First-principles data

crystal; symmetry; method; bulk modulus [GPa]
GaZn2EuCa2; I4/mmm; r2SCAN meta-GGA; 38
MgCd5S4TeSe; Pm; DFT (PBEsol); 54